## gaseous InBr3(NHMe2), name: tribromo(dimethylamine)indium
CCSD(T)//ωB97X-D3(BJ) results
remark: not checked against measurements
vertical ionization energy: 10.15 eV
adiabatic ionization energy (the cation is in loosely held pieces): 9.24 eV
vertical electron affinity: 0.25 eV
adiabatic electron affinity: 1.47 eV
anion vertical detachment energy: 2.56 eV